DFT results

| Crystal | System | Method | Remark | Quadrupole coupling C_Q of ⁶⁷Zn [MHz] |
|---|---|---|---|---|
| a-InGaZnO₄ (cooling rate 3 K/ps) | Zn atom (bonded to 4 O; 3.09 Å from the defect) at interstitial H (charge -1; as H on metal; nearest metals Ga at 1.6 Å, Zn at 2.0 Å, Zn at 2.4 Å, Ga at 3.1 Å and Zn at 3.1 Å) | LAK on r²SCAN geometries | such values missed their lab check; a learned potential made the glass; usually not the lowest form at this charge | 23.2 |